Calculated properties

Task: estimate the r²SCAN result for Zr4Si3Sb5 (space group P-4m2).
Answer: electron occupation of the 4d subshell per zirconium atom 3.3, EF-referenced center of mass of the occupied Zr 4d partial DOS -2.18 eV, electron occupation of the 3p subshell per silicon atom 2.8, EF-referenced center of mass of the occupied Si 3p partial DOS -3.13 eV, electron occupation of the 5s subshell per antimony atom 1.6 and EF-referenced center of mass of the occupied Sb 5s partial DOS -9.45 eV

Task: estimate the r²SCAN result for Ni2La2AsP (space group P-6m2).
Answer: imaginary part of the interband dielectric function at 0.5 eV 11, imaginary part of the interband dielectric function at 0.75 eV 9.4, imaginary part of the interband dielectric function at 1 eV 24, imaginary part of the interband dielectric function at 1.25 eV 20, imaginary part of the interband dielectric function at 1.5 eV 15 and imaginary part of the interband dielectric function at 2 eV 17

Q: What does r2SCAN+rVV10 give for Sr2EuI6 (space group C2/m)?
A: The heat of formation is -1.90 eV atom⁻¹.

Task: estimate the r²SCAN result for Sr3Zn2In4 (space group C2/m).
Answer: shear modulus G 26.9 GPa, Young's modulus (Y) 65.6 GPa, Poisson's ratio ν 0.22, mass density 5.50 g/cc, B 37.7 GPa and A^U 0.55

Task: estimate the r²SCAN result for Ti3Mo (space group Fm-3m).
Answer: average Bader volume per Ti atom 12.8 Å^3 and average Bader volume per Mo atom 27.6 Å^3

Task: estimate the r2SCAN+rVV10 result for RbNa2ScI6 (space group R3).
Answer: shortest Sc–I distance 2.90 Å, shortest Na–I distance 3.11 Å and shortest Rb–I distance 3.49 Å

Q: What does r²SCAN give for Cu3BrF4 (space group C2/c)?
A: The mean atomic volume is 14.0 Å3/atom.

Q: What does r²SCAN give for Al5ZnRh6 (space group Cmmm)?
A: The average Bader volume per Rh atom is 20.5 Å^3, the average Bader volume per Zn atom is 10.3 Å^3 and the average Bader volume per Al atom is 5.0 Å^3.

Task: estimate the r²SCAN result for Ga8In3Ba3 (space group Immm).
Answer: ρ × λ (worst axis) 32.3 ×10⁻¹⁶ Ω m²

Q: What does r2SCAN+rVV10 give for 237Np Mössbauer spectroscopy of NpRhKSe3 (space group P21/m)?
A: The Np Mössbauer isomer shift with respect to NpAl2 is 12 mm/s.

Task: estimate the r2SCAN+rVV10 result for C7H3NF2 (space group P-1).
Answer: shortest C–H distance 1.08 Å, shortest C–N distance 1.16 Å, shortest C–F distance 1.34 Å and distance between nearest carbon atoms 1.38 Å

Q: What does r²SCAN give for Hf2SrN3 (space group Immm)?
A: The bulk modulus B0 is 163 GPa.